Formula & Space group & System & Functional & Remark & d_min(Ru–Ru) at peak stress (neighbor pairs of the unstrained lattice) [Å] & Longest Ru–Ru bond length at peak stress (bonds as defined in the unstrained crystal) [Å] \\
\hline
Ru & P6_3/mmc & in compression along [2-1-10], other stresses relaxed & r²SCAN & past the first instability in r2SCAN & 2.29 & 2.74 \\